{"compound": "Ru", "space_group": "Fm-3m", "system": "under a constant hydrostatic pressure of 4 GPa, in tension along [100], other stresses relaxed, stress and strain counted from the hydrostatic state", "method": "r2SCAN meta-GGA", "volume change (at 1% tensile strain) [%]": 0.3, "volume change (at 2.5% tensile strain) [%]": 0.9, "volume change (at 5% tensile strain) [%]": 1.9}
{"compound": "MoS2", "space_group": "P63/mmc", "system": "2H polytype, in tension along [0001], other stresses relaxed", "method": "r2SCAN+rVV10", "volume change (at 1% tensile strain) [%]": 0.9, "volume change (at 2.5% tensile strain) [%]": 2.4, "volume change (at 5% tensile strain) [%]": 4.8, "volume change (at 7.5% tensile strain) [%]": 7.2, "volume change (at 8.8% tensile strain) [%]": 8.4, "volume change (at 10% tensile strain) [%]": 9.7}
{"compound": "Al3Sc", "space_group": "Pm-3m", "system": "L12 structure, in biaxial tension in (100), equal strains in the plane, free along its normal", "method": "r2SCAN meta-GGA", "volume change (at 0.8% biaxial strain) [%]": 1.3, "volume change (at 2% biaxial strain) [%]": 3.2, "volume change (at 4% biaxial strain) [%]": 6.4, "volume change (at 6% biaxial strain) [%]": 9.3, "volume change (at 8% biaxial strain) [%]": 12.0}
{"compound": "NiGe", "space_group": "Pnma", "system": "MnP-type structure, axes b < a < c, in shear on (010) along [100], other stresses relaxed", "method": "r2SCAN meta-GGA", "volume change (at 1.4% shear strain) [%]": 0.0, "volume change (at 3.5% shear strain) [%]": 0.2, "volume change (at 7% shear strain) [%]": 0.5, "volume change (at 10.5% shear strain) [%]": 1.2, "volume change (at 14% shear strain) [%]": 2.0, "volume change (at 17.5% shear strain) [%]": 2.8}
{"compound": "W", "space_group": "Im-3m", "system": "ordered alloy with Zr on 1 of 16 W sites, neutral W15Zr cell of symmetry Pm-3m, in tension along [100], other stresses relaxed", "method": "r2SCAN meta-GGA", "volume change (at 1% tensile strain) [%]": 0.5, "volume change (at 2.5% tensile strain) [%]": 1.2, "volume change (at 5% tensile strain) [%]": 2.3, "volume change (at 7.5% tensile strain) [%]": 3.3, "volume change (at 10% tensile strain) [%]": 4.1, "volume change (at 12.5% tensile strain) [%]": 4.9}
{"compound": "ScN", "space_group": "Fm-3m", "system": "in shear on (111) along [11-2], other stresses relaxed", "method": "r2SCAN meta-GGA", "remark": "past the first instability in r2SCAN", "volume change (at 10.5% shear strain) [%]": 1.3, "volume change (at 14% shear strain) [%]": 2.3, "volume change (at 17.5% shear strain) [%]": 3.5, "volume change (at 21% shear strain) [%]": 5.1, "volume change (at 24.5% shear strain) [%]": 6.8, "volume change (at 28% shear strain) [%]": 8.8}
{"compound": "ZnSe", "space_group": "F-43m", "system": "in tension along [111], other stresses relaxed", "method": "r2SCAN meta-GGA", "volume change (at 13.6% tensile strain) [%]": 9.2, "volume change (at 15% tensile strain) [%]": 10.7, "volume change (at 17.5% tensile strain) [%]": 13.9}
{"compound": "CoAl", "space_group": "Pm-3m", "system": "in shear on (110) along [001], other stresses relaxed", "method": "r2SCAN meta-GGA", "remark": "run without spin, though a magnetic state lies lower at the highest stress", "volume change (at 1.4% shear strain) [%]": 0.0, "volume change (at 3.5% shear strain) [%]": 0.1, "volume change (at 7% shear strain) [%]": 0.4, "volume change (at 10.5% shear strain) [%]": 0.9, "volume change (at 14% shear strain) [%]": 1.5, "volume change (at 17.5% shear strain) [%]": 2.3}
{"compound": "GaN", "space_group": "P63mc", "system": "ordered alloy with Si substituting for 1 of 8 Ga atoms, wurtzite structure, neutral Ga7SiN8 cell of symmetry P3m1, in tension along [0001], other stresses relaxed", "method": "r2SCAN meta-GGA", "volume change (at 1% tensile strain) [%]": 0.5, "volume change (at 2.5% tensile strain) [%]": 1.3, "volume change (at 5% tensile strain) [%]": 2.8, "volume change (at 7.5% tensile strain) [%]": 4.3, "volume change (at 10% tensile strain) [%]": 6.0, "volume change (at 11.9% tensile strain) [%]": 7.4}
{"compound": "ZrN", "space_group": "Fm-3m", "system": "in uniaxial strain normal to (100), lateral lattice held", "method": "r2SCAN meta-GGA", "volume change (at 1.2% tensile strain) [%]": 1.2, "volume change (at 3% tensile strain) [%]": 3.0, "volume change (at 6% tensile strain) [%]": 6.0, "volume change (at 9% tensile strain) [%]": 9.0}
{"compound": "Ag", "space_group": "Fm-3m", "system": "in shear on (110) along [001], other stresses relaxed", "method": "r2SCAN meta-GGA", "volume change (at 1.4% shear strain) [%]": 0.0, "volume change (at 3.5% shear strain) [%]": 0.1, "volume change (at 7% shear strain) [%]": 0.5, "volume change (at 10.5% shear strain) [%]": 1.0, "volume change (at 14% shear strain) [%]": 1.7}
{"compound": "TiAl", "space_group": "P4/mmm", "system": "L10 structure, in shear on (111) along [11-2], other stresses relaxed", "method": "r2SCAN meta-GGA", "remark": "run without spin, though a magnetic state lies lower at the highest stress; past the first instability in r2SCAN", "volume change (at 14% shear strain) [%]": -0.1, "volume change (at 17.5% shear strain) [%]": -0.1, "volume change (at 21% shear strain) [%]": -0.1, "volume change (at 22.8% shear strain) [%]": -0.1, "volume change (at 24.5% shear strain) [%]": -0.1}
{"compound": "BN", "space_group": "P63mc", "system": "wurtzite structure, in shear on (0001) along [2-1-10], other stresses relaxed", "method": "r2SCAN meta-GGA", "volume change (at 1.4% shear strain) [%]": 0.0, "volume change (at 3.5% shear strain) [%]": 0.0, "volume change (at 7% shear strain) [%]": 0.1, "volume change (at 10.5% shear strain) [%]": 0.2, "volume change (at 14% shear strain) [%]": 0.4, "volume change (at 17.5% shear strain) [%]": 0.6}
{"compound": "AlN", "space_group": "F-43m", "system": "in shear on (111) along [11-2], other stresses relaxed", "method": "r2SCAN meta-GGA", "volume change (at 1.4% shear strain) [%]": 0.0, "volume change (at 3.5% shear strain) [%]": 0.0, "volume change (at 7% shear strain) [%]": -0.2, "volume change (at 10.5% shear strain) [%]": -0.4, "volume change (at 14% shear strain) [%]": -0.7, "volume change (at 17.5% shear strain) [%]": -1.2}
{"compound": "Co", "space_group": "P63/mmc", "system": "in shear on (10-10) along [0001], other stresses relaxed", "method": "DFT (PBEsol)", "volume change (at 10.9% shear strain) [%]": 0.7, "volume change (at 11.4% shear strain) [%]": 0.7, "volume change (at 12.2% shear strain) [%]": 0.8, "volume change (at 14% shear strain) [%]": 1.0}
{"compound": "IrSi", "space_group": "Pnma", "system": "MnP-type structure, axes b < a < c, in shear on (100) along [010], other stresses relaxed", "method": "r2SCAN meta-GGA", "volume change (at 17.5% shear strain) [%]": 3.4}